Relaxed structures from a DFT study of an O vacancy near the interface of amorphous SiO2 on β-Ga2O3(-201)

They can include metastable forms and reference structures, such as a clean host or a free molecule. Learned potentials proposed many of the starting structures, and made any amorphous part.

A periodic cell (Ga60O155Si33, charge -1, net moment 1 μB), relaxed in HSE06:
248
Lattice="10.5862 0 0 0.3246 10.5813 0 0 0 27.0751" pbc="T T T"
Ga 4.17 6.898 0.315
Ga 7.822 0.468 0.373
Ga 10.232 2.853 0.662
Ga 1.763 4.779 0.677
O 9.705 1.075 0.82
O 3.518 5.227 0.82
O 5.887 7.356 0.872
O 1.41 3.037 1.089
O 8.975 6.56 1.061
Ga 6.616 9.075 1.075
O 2.048 0.331 1.2
O 3.032 8.047 1.337
O 10.643 8.898 1.271
O 6.919 1.708 1.373
O 6.308 4.553 1.421
O 4.108 2.433 1.464
O 5.176 10.136 1.544
O 9.078 3.889 1.568
O 0.843 6.005 1.679
Ga 4.575 4.148 2.194
Ga 6.616 6.208 2.248
Ga 0.126 0.108 2.251
Ga 5.309 1.257 2.308
Ga 7.431 3.285 2.269
Ga 2.475 2.134 2.399
Ga 1.552 7.534 2.443
Ga 9.107 8.415 2.449
Ga 3.569 9.625 2.389
Ga 9.712 5.462 2.549
O 7.287 8.116 2.889
O 9.489 10.092 3.238
O 0.772 1.551 3.276
O 5.111 5.76 3.314
O 1.696 9.314 3.298
O 3.468 0.777 3.44
O 5.783 2.945 3.431
O 2.985 3.721 3.371
O 7.961 5.393 3.426
O 10.111 7.252 3.487
O 6.354 0.187 3.639
O 8.535 2.318 3.634
O 0.155 4.388 3.734
O 4.543 8.567 3.676
O 2.371 6.536 3.793
Ga 8.021 0.662 4.174
Ga 10.23 2.698 4.205
Ga 6.204 9.107 4.191
Ga 1.863 4.831 4.254
Ga 4.094 6.895 4.276
Ga 5.604 3.098 5.249
Ga 1.558 9.424 5.204
Ga 3.421 0.948 5.29
Ga 7.78 5.237 5.268
Ga 9.978 7.297 5.358
O 3.228 9.851 5.834
O 5.099 1.429 5.861
O 7.293 3.564 5.851
O 9.468 5.628 5.905
O 1.072 7.775 5.869
O 0.07 0.036 6.002
O 7.903 0.729 6.047
O 6.595 6.419 6.02
O 8.76 8.508 6.005
O 6.043 9.181 6.043
O 2.269 2.15 6.079
O 10.104 2.812 6.074
O 4.449 4.27 6.074
O 1.694 4.922 6.109
O 3.874 7.037 6.112
Ga 9.407 10.048 7.029
Ga 6.105 0.368 7.102
Ga 0.711 1.558 7.072
Ga 8.307 2.47 7.072
Ga 2.909 3.674 7.114
Ga 10.519 4.541 7.123
Ga 5.073 5.798 7.098
Ga 2.107 6.674 7.101
Ga 7.21 7.938 7.078
Ga 4.25 8.814 7.102
O 9.509 1.219 8.078
O 3.289 5.42 8.123
O 0.544 6.094 8.127
O 5.465 7.566 8.085
O 2.708 8.211 8.117
O 7.622 9.687 8.072
O 4.865 10.368 8.1
O 6.782 1.883 8.16
O 1.113 3.318 8.161
O 8.959 3.948 8.18
O 1.71 0.496 8.327
O 6.105 4.731 8.328
O 8.253 6.828 8.296
O 10.422 8.962 8.259
O 3.928 2.626 8.384
Ga 9.943 7.289 8.831
Ga 7.786 5.158 8.905
Ga 1.527 9.396 8.856
Ga 3.388 0.953 8.965
Ga 5.611 3.069 8.964
Ga 9.35 1.349 9.915
Ga 5.28 7.681 9.941
Ga 7.433 9.829 9.935
Ga 0.955 3.426 10.033
Ga 3.137 5.525 9.972
O 6.996 8.105 10.415
O 9.15 10.262 10.418
O 4.823 5.984 10.477
O 0.411 1.777 10.593
O 2.63 3.887 10.624
O 9.827 7.311 10.69
O 4.201 8.918 10.694
O 1.323 9.416 10.698
O 5.987 0.362 10.833
O 3.154 1.147 10.785
O 5.625 3.244 10.828
O 7.665 5.208 10.79
O 2.047 6.767 10.786
O 10.369 4.578 10.948
O 8.317 2.295 11.271
Ga 7.979 7.043 11.608
Ga 10.223 9.176 11.604
Ga 0.503 6.188 11.686
Ga 2.709 8.375 11.738
Ga 5.744 4.932 11.795
Ga 1.492 0.7 11.9
Ga 6.422 1.845 11.976
Ga 3.547 2.795 12.003
Ga 8.777 4.142 11.984
Ga 4.671 10.454 11.95
O 8.654 8.645 12.473
O 10.386 0.167 12.647
O 6.368 6.478 12.642
O 2.945 10.007 12.685
O 4.762 1.589 12.784
O 4.204 4.418 12.833
O 0.684 7.854 12.842
Ga 9.124 1.411 12.893
O 1.934 2.308 12.931
O 1.413 5.165 13.033
O 8.952 5.948 12.958
O 3.647 7.293 13.027
O 6.968 3.685 13.187
O 5.695 9.38 13.197
O 7.489 0.748 13.352
O 9.685 3.1 13.35
Ga 7.475 9.518 13.525
Ga 3.097 5.679 13.558
Ga 0.84 3.536 13.727
Ga 5.384 7.643 13.725
Si 8.387 6.574 14.418
Si 0.531 7.874 14.467
O 7.375 7.856 14.536
Si 6.969 3.868 14.831
O 0.828 9.375 14.957
O 1.641 6.869 15.083
O 9.755 7.212 15.053
O 7.769 5.256 15.174
O 0.747 4.178 15.448
O 4.83 7.256 15.42
O 7.632 2.556 15.544
O 5.479 3.964 15.509
O 9.225 0.387 15.66
O 3.132 5.159 15.66
Si 1.494 5.492 15.943
Si 0.459 10.439 16.101
O 1.12 1.143 16.293
Si 8.07 1.273 16.407
O 3.215 2.793 16.448
Si 4.161 4.096 16.408
Si 4.841 8.04 16.78
O 6.819 0.369 16.917
O 3.889 9.376 16.861
O 6.359 8.496 17.184
Si 2.084 2.005 17.293
O 0.929 5.916 17.374
O 0.504 9.562 17.446
O 8.855 1.723 17.736
O 4.479 4.576 17.931
O 4.236 7.145 18.011
Si 6.718 9.816 18.026
O 2.971 1.051 18.222
O 8.035 4.135 18.212
O 1.251 2.942 18.326
Si 3.78 10.115 18.306
Si 10.74 6.262 18.747
O 9.118 6.41 18.707
Si 4.852 5.903 18.815
O 6.451 6.134 18.842
O 5.33 10.157 18.85
Si 8.397 2.723 18.892
Si 0.976 9.201 18.943
O 7.957 9.555 19.047
Si 7.873 5.463 19.122
O 2.562 9.436 19.161
O 0.726 7.652 19.285
O 7.038 2.188 19.605
Si 0.583 3.446 19.721
O 0.514 5.056 19.741
O 10.53 10.084 19.841
O 9.675 2.841 19.866
O 4.28 5.864 20.328
Si 8.985 9.801 20.282
O 7.882 4.978 20.665
O 1.373 3.056 21.047
O 8.117 0.462 21.137
Si 6.938 1.545 21.1
O 9.072 8.56 21.319
O 5.508 0.846 21.37
O 3.326 10.251 21.732
Si 4.377 5.566 21.934
Si 7.29 4.348 22.04
O 3.52 2.284 22.114
O 7.325 2.732 22.116
Si 4.114 0.807 22.192
O 5.722 4.703 22.167
Si 2.316 3.32 22.324
O 3.017 4.774 22.341
O 0.872 8.781 22.506
Si 9.818 8.65 22.764
Si 2.15 9.76 22.805
O 4.506 6.855 22.902
O 8.26 4.91 23.19
O 1.189 0.579 23.26
O 9.3 9.991 23.521
O 9.337 7.325 23.556
O 1.448 3.073 23.691
O 4.432 0.553 23.754
O 3.017 9.151 24.017
Si 8.275 6.223 24.135
O 6.746 6.674 24.205
Si 5.23 7.192 24.349
Si 0.942 1.69 24.385
O 5.519 8.787 24.543
Si 4.348 9.862 24.645
O 9.972 1.52 24.798
Si 8.952 0.228 24.921
O 7.639 0.791 25.622
O 8.696 5.823 25.619
O 4.327 6.713 25.574
O 1.768 1.435 25.761
O 9.682 9.611 25.977
O 4.024 10.324 26.155
O 10.797 7.237 26.3
O 1.612 9.472 26.274
Si 2.216 0.153 26.661
O 10.707 4.649 26.702
Si 10.834 8.783 26.708
Si 9.786 6.037 26.778

A periodic cell (Ga120O311Si66, charge +2), relaxed in HSE06:
497
Lattice="10.9108 10.5813 0 -10.2616 10.5813 0 0 0 27.0751" pbc="T T T"
Ga 4.196 6.82 0.239
Ga 8.393 12.153 0.156
Ga -6.481 6.854 0.291
Ga -2.262 11.152 0.318
Ga -0.175 2.885 0.478
Ga 0.007 13.499 0.623
O -0.671 1.094 0.739
O -1.932 3.325 0.685
Ga 2.045 15.409 0.685
Ga 1.814 4.843 0.756
O -0.495 11.727 0.813
O 3.572 5.205 0.852
O -4.759 7.2 0.904
O 5.942 7.16 0.868
O -2.519 9.39 0.931
O 3.794 15.805 0.885
O -1.615 6.209 1.048
O 1.756 13.663 1.093
O -1.455 16.97 1.085
O 1.45 3.122 1.217
O -8.242 10.896 1.233
O 2.358 10.942 1.192
O -7.576 8.042 1.339
Ga -4.206 8.854 1.344
O 0.143 8.943 1.305
O 0.258 19.507 1.319
O -4.328 4.498 1.434
O 3.237 8.077 1.37
O -3.302 12.146 1.417
O -3.893 14.908 1.36
O -5.45 10.121 1.525
O 5.115 10.208 1.52
O 7.255 12.16 1.532
O -6.128 12.973 1.497
O 4.43 13.011 1.505
O 0.922 6.133 1.714
O -1.147 14.403 1.658
O 1.112 16.626 1.69
Ga 5.896 8.656 1.832
Ga -3.427 16.524 2.049
Ga 0.166 0.185 2.225
Ga 0.464 10.74 2.226
Ga -5.626 14.676 2.215
Ga 4.87 14.721 2.242
Ga -3.16 3.303 2.263
Ga -3.97 6.116 2.287
Ga -4.941 11.786 2.344
Ga -2.775 13.706 2.296
Ga 1.723 7.612 2.409
Ga -1.562 8.642 2.41
Ga -7.068 9.629 2.408
Ga 3.47 9.807 2.4
Ga 5.622 11.857 2.385
Ga 2.785 12.772 2.417
Ga -7.745 12.723 2.454
Ga 1.88 18.113 2.468
Ga -0.786 5.714 2.648
Ga -0.532 16.033 2.583
Ga -1.078 19.148 2.633
O 7.384 8.296 2.924
O -3.369 8.009 2.988
O 5.256 5.711 3.232
O 0.837 1.568 3.331
O -2.566 5.216 3.349
O -8.897 9.306 3.313
O 1.791 9.325 3.32
O -1.01 10.164 3.326
O 9.551 10.244 3.305
O 1.122 12.147 3.285
O 3.048 3.73 3.41
O -5.448 5.707 3.392
O 3.317 14.301 3.429
O -1.961 2.432 3.53
O -0.628 7.388 3.484
O 4.847 8.512 3.534
O -6.761 11.335 3.464
O 3.801 11.391 3.486
O -4.44 13.452 3.454
O 6.109 13.508 3.477
O -2.256 15.998 3.453
O -0.153 17.86 3.539
O 0.207 4.433 3.592
O -3.865 10.667 3.639
O -6.04 8.54 3.652
O 6.69 10.806 3.721
O -1.718 12.874 3.701
O 2.516 6.571 3.755
O 0.502 14.969 3.763
O 2.708 17.101 3.792
Ga -0.278 2.759 4.193
Ga 1.923 4.89 4.218
Ga 4.27 6.843 4.242
Ga -2.239 11.225 4.24
Ga 8.356 11.398 4.156
Ga -0.016 13.28 4.23
Ga -6.487 6.878 4.293
Ga -4.403 9.054 4.278
Ga 2.196 15.415 4.304
Ga 6.371 9.172 4.408
Ga -2.8 5.218 5.242
Ga -9.027 9.43 5.228
Ga 1.574 9.435 5.244
Ga -6.824 11.52 5.322
Ga -4.642 13.669 5.271
Ga 5.916 13.686 5.29
Ga -2.49 15.84 5.289
Ga -0.652 7.359 5.369
Ga 3.749 11.546 5.351
Ga -0.29 17.886 5.42
O -3.279 3.551 5.825
O -1.097 5.637 5.806
O 1.071 7.761 5.791
O -7.346 9.837 5.827
O 3.284 9.821 5.78
O -5.135 11.992 5.862
O 5.431 12.012 5.903
O -2.959 14.162 5.857
O -0.798 16.212 5.918
O 1.402 18.357 5.875
O -0.453 2.845 6.038
O -3.969 6.42 5.99
O 6.596 6.468 6.007
O 8.718 8.538 5.974
O -1.853 8.554 6.02
O -10.182 10.63 6.017
O 0.41 10.622 6.028
O 8.256 11.366 6.03
O 1.702 4.938 6.058
O -6.707 7.035 6.121
O 3.924 7.056 6.059
O -4.561 9.168 6.091
O -2.359 11.321 6.09
O -7.977 12.737 6.073
O 2.59 12.742 6.107
O -0.151 13.395 6.093
O -5.797 14.865 6.055
O 4.765 14.857 6.098
O 2.018 15.51 6.142
O 6.04 9.209 6.159
Ga 9.403 10.082 7.03
Ga 0.721 1.579 7.079
Ga -2.277 2.487 7.084
Ga 2.919 3.685 7.103
Ga -0.065 4.562 7.093
Ga -5.507 5.805 7.111
Ga 5.074 5.813 7.108
Ga 2.108 6.678 7.056
Ga -3.379 7.939 7.115
Ga -6.339 8.815 7.134
Ga 4.249 8.819 7.139
Ga -1.184 10.07 7.082
Ga 1.032 12.154 7.114
Ga -1.953 13.069 7.098
Ga 2.435 17.26 7.131
Ga 7.215 7.946 7.161
Ga -4.157 10.966 7.158
Ga 6.415 10.99 7.194
Ga 3.23 14.268 7.163
Ga 0.256 15.13 7.15
O -1.072 1.255 8.079
O 1.12 3.342 8.135
O -1.623 3.983 8.127
O 3.288 5.439 8.093
O 0.537 6.115 8.061
O -5.116 7.553 8.094
O 5.459 7.567 8.107
O -7.885 8.225 8.115
O 2.684 8.219 8.06
O -2.969 9.697 8.095
O 7.639 9.723 8.092
O -5.733 10.382 8.103
O 4.844 10.382 8.126
O -0.752 11.812 8.106
O 3.614 16.008 8.146
O 0.861 16.692 8.126
O -0.147 8.95 8.236
O -3.483 12.492 8.166
O 7.111 12.5 8.174
O 1.437 13.907 8.185
O -1.303 14.543 8.183
O 0.161 19.545 8.225
O -4.46 4.731 8.306
O -2.305 6.821 8.262
O -8.544 11.084 8.31
O 2.05 11.066 8.319
O -4.14 15.322 8.305
O -1.986 17.409 8.289
O -6.321 13.213 8.359
O 4.264 13.205 8.395
Ga -0.629 7.289 8.841
Ga -2.79 5.169 8.909
Ga -9.068 9.413 8.858
Ga 1.529 9.396 8.87
Ga -2.471 15.747 8.927
Ga -0.305 17.887 8.861
Ga 3.703 11.548 9.007
Ga -6.876 11.552 8.975
Ga -4.655 13.675 8.976
Ga 5.932 13.678 8.995
Ga -1.215 1.343 9.936
Ga 0.976 3.429 10.026
Ga 3.143 5.533 9.965
Ga -5.297 7.661 9.969
Ga 5.287 7.676 9.983
Ga -3.142 9.814 9.974
Ga 7.452 9.832 9.982
Ga -0.898 11.918 9.959
Ga 3.466 16.106 10.008
Ga 1.287 14.01 10.07
O 4.838 5.965 10.449
O -3.57 8.077 10.387
O 7.016 8.095 10.388
O -1.411 10.235 10.392
O 9.183 10.248 10.392
O -5.744 5.958 10.468
O 0.442 1.774 10.557
O 2.655 3.882 10.586
O 0.759 12.348 10.583
O 2.97 14.456 10.626
O 2.039 6.775 10.739
O -0.748 7.302 10.682
O -6.38 8.914 10.677
O 4.192 8.924 10.68
O 1.327 9.409 10.694
O -0.43 17.893 10.698
O 1.649 19.994 10.687
O -2.895 5.204 10.771
O -4.271 10.949 10.818
O 6.313 10.961 10.822
O -7.1 11.735 10.782
O 3.475 11.732 10.809
O -4.622 13.832 10.822
O 5.966 13.834 10.838
O -2.584 15.792 10.787
O 2.358 17.352 10.767
O -0.205 4.58 10.911
O 0.104 15.162 10.946
O -1.934 12.868 11.272
O 8.661 12.873 11.256
Ga -2.601 7.034 11.615
Ga -0.354 9.169 11.617
Ga -2.28 17.629 11.623
Ga -0.025 19.758 11.624
Ga 0.519 6.181 11.683
Ga -7.872 8.372 11.733
Ga 2.707 8.371 11.744
Ga 0.832 16.767 11.707
Ga -4.523 15.51 11.812
Ga 6.061 15.502 11.834
Ga -8.759 11.292 11.906
Ga 1.819 11.287 11.93
Ga -1.793 4.139 11.968
Ga -5.908 10.456 11.954
Ga 4.669 10.461 11.967
Ga -3.829 12.424 11.975
Ga 6.752 12.434 11.992
Ga -6.712 13.39 12.017
Ga -1.489 14.723 11.998
Ga 3.862 13.39 12.052
O -1.939 8.65 12.45
O 8.643 8.668 12.451
O -4.214 6.481 12.62
O 6.361 6.495 12.609
O 0.119 10.755 12.635
O 10.716 10.765 12.629
O -7.636 10.008 12.669
O 2.945 10.002 12.688
O 4.196 4.429 12.826
O 0.694 7.854 12.829
O -5.494 12.175 12.771
O 5.087 12.175 12.788
O 4.514 15.014 12.849
O 1.01 18.44 12.839
O 1.932 2.319 12.914
O -1.625 5.939 12.943
Ga 9.453 11.996 12.93
O 2.248 12.893 12.944
O 1.433 5.157 13.003
O -6.93 7.281 12.993
O 3.655 7.278 12.991
Ga -1.137 11.99 12.952
O 1.752 15.738 13.022
O -1.305 16.533 12.955
O -4.878 9.371 13.171
O 5.705 9.377 13.177
O -3.287 14.274 13.167
O 7.284 14.257 13.17
O -0.892 3.108 13.33
O -2.779 11.318 13.335
O 7.812 11.327 13.33
O -0.573 13.684 13.35
Ga -3.105 9.506 13.54
Ga 7.479 9.517 13.544
Ga 3.098 5.689 13.609
Ga 3.416 16.281 13.626
Ga 0.846 3.546 13.732
Ga -5.202 7.641 13.716
Ga 5.382 7.645 13.719
Ga 1.163 14.128 13.751
Si -2.188 6.558 14.417
Si -1.862 17.15 14.43
O -3.203 7.842 14.518
O 7.381 7.85 14.52
Si 0.541 7.873 14.463
Si 0.867 18.459 14.473
Si -3.626 3.853 14.828
Si -3.294 14.443 14.826
O 0.826 9.374 14.944
O -0.82 7.199 15.037
O 1.164 19.958 14.951
O 1.655 6.856 15.055
O 1.978 17.437 15.061
O -0.496 17.794 15.051
O -2.817 5.241 15.152
O -2.491 15.831 15.162
O 0.734 4.191 15.436
O -5.778 7.245 15.391
O 4.812 7.243 15.393
O -2.631 13.123 15.51
O 7.951 13.114 15.511
O -4.788 14.539 15.481
O 5.796 14.537 15.499
O 1.054 14.773 15.455
O 3.13 5.145 15.632
O -1.037 10.978 15.619
O 9.549 10.966 15.614
O 3.452 15.732 15.652
Si 1.493 5.493 15.946
Si 1.814 16.077 15.958
Si 0.451 10.438 16.095
Si 0.778 21.021 16.099
O 1.112 1.142 16.285
O 1.437 11.72 16.287
Si 4.159 4.076 16.393
Si -2.199 11.843 16.391
Si 8.393 11.836 16.389
O -7.06 13.365 16.417
O 3.518 13.373 16.432
Si 4.481 14.661 16.41
Si -5.764 8.03 16.758
Si 4.824 8.025 16.762
O -6.717 9.363 16.838
O 3.872 9.36 16.837
O -3.447 10.928 16.88
O 7.149 10.921 16.888
O -4.242 8.484 17.142
O 6.347 8.476 17.149
Si -8.177 12.579 17.287
Si 2.402 12.578 17.295
O 0.942 5.928 17.369
O 0.472 9.555 17.433
O 1.249 16.519 17.373
O 0.798 20.142 17.44
O -1.42 12.293 17.719
O 9.191 12.291 17.704
O 4.469 4.558 17.909
O 4.789 15.145 17.928
O -6.369 7.129 17.98
O 4.214 7.123 17.981
Si -3.878 9.796 17.998
Si 6.711 9.79 18.004
O -2.559 4.118 18.16
O -7.281 11.626 18.203
O 3.308 11.626 18.203
O -2.261 14.696 18.19
O 1.261 2.941 18.319
Si -6.817 10.102 18.287
Si 3.77 10.102 18.285
O 1.569 13.508 18.332
Si 0.152 6.257 18.745
O -1.469 6.387 18.675
O -1.162 16.969 18.691
Si 4.832 5.889 18.797
O -4.143 6.128 18.792
O -5.264 10.133 18.824
O 5.322 10.129 18.822
Si 5.169 16.482 18.799
O -3.833 16.707 18.826
Si 0.459 16.84 18.75
Si -2.187 2.715 18.857
Si 0.955 9.2 18.933
Si -1.89 13.288 18.878
Si 1.281 19.778 18.938
O -2.637 9.532 19.014
O 7.947 9.528 19.028
Si -2.725 5.446 19.071
O -8.042 9.436 19.142
O 2.543 9.438 19.136
Si -2.414 16.026 19.1
O 0.708 7.652 19.282
O 1.025 18.231 19.288
O -3.248 12.738 19.585
O 7.366 12.748 19.56
Si 0.582 3.439 19.712
O 0.522 5.051 19.734
Si 0.884 14.016 19.719
O 0.825 15.627 19.73
O -0.915 2.839 19.837
O -0.078 10.082 19.833
O 0.247 20.649 19.845
O -0.611 13.412 19.852
O 4.245 5.844 20.305
Si -1.624 9.782 20.261
Si 8.961 9.782 20.272
O 4.607 16.468 20.316
O -2.733 4.949 20.608
O -2.411 15.533 20.64
O 1.358 3.033 21.046
O -2.196 11.005 21.128
O 8.413 11.021 21.127
Si -3.366 12.099 21.08
Si 7.243 12.113 21.054
O 1.655 13.635 21.062
O -1.524 8.533 21.292
O 5.802 11.428 21.302
O -1.231 19.132 21.328
O -4.803 11.411 21.367
O 3.3 10.254 21.717
O -7.309 10.226 21.754
Si 4.34 5.553 21.909
Si 4.693 16.145 21.916
Si -3.323 4.327 21.982
Si -3.01 14.906 22.01
Si 4.426 11.391 22.146
O 3.827 12.867 22.094
O -2.984 13.291 22.095
O 7.625 13.296 22.077
O 6.026 15.267 22.141
Si -6.182 11.355 22.21
O -6.78 12.833 22.184
O -4.571 15.286 22.158
Si 2.286 3.304 22.33
O 2.99 4.756 22.34
Si 2.63 13.908 22.309
O 3.326 15.364 22.321
O 0.859 8.767 22.505
O 1.14 19.362 22.528
Si -0.783 8.625 22.734
Si -8.472 9.724 22.825
Si 2.126 9.766 22.785
Si -0.496 19.224 22.771
O -6.064 6.832 22.918
O 4.457 6.858 22.871
O -2.354 4.91 23.121
O 1.46 11.159 23.232
O -2.036 15.473 23.159
O -9.078 11.118 23.342
O -1.321 9.962 23.495
O -1.275 7.318 23.554
O 9.235 9.979 23.554
O -0.959 17.898 23.579
O 1.401 3.061 23.701
O 4.786 11.135 23.703
O 1.793 13.655 23.705
O -5.852 11.058 23.768
O -7.614 9.079 24.03
O 2.991 9.203 24.026
Si -2.32 6.187 24.096
Si -2.032 16.783 24.095
O 6.71 6.677 24.166
O -3.841 6.636 24.295
Si 5.199 7.194 24.296
Si 1.214 12.281 24.338
Si 0.914 1.686 24.406
Si -5.368 7.139 24.375
O -5.118 8.73 24.648
O 5.476 8.778 24.556
Si 4.346 9.897 24.618
Si -6.295 9.803 24.662
O -0.367 12.181 24.691
O -0.639 1.497 24.842
Si -1.289 10.825 24.849
Si 9.208 10.809 24.935
O -1.819 5.684 25.534
O 4.315 6.667 25.533
O -6.301 6.627 25.58
O -2.613 11.301 25.617
O 7.936 11.543 25.599
O -1.653 16.341 25.593
O 1.939 11.946 25.769
O -8.571 12.062 25.84
O -0.687 9.751 25.934
O 9.477 9.62 26.04
O 4.037 10.425 26.12
O -6.681 10.283 26.162
O -9.143 9.501 26.311
O 0.108 7.249 26.351
O 1.759 9.316 26.378
O 0.36 17.835 26.379
Si 2.536 10.709 26.631
O 0.257 4.657 26.718
Si -0.804 5.947 26.724
Si 0.295 8.789 26.728
Si -8.146 10.721 26.672
O 0.386 15.233 26.724
Si 0.394 19.395 26.743
Si -0.612 16.583 26.773
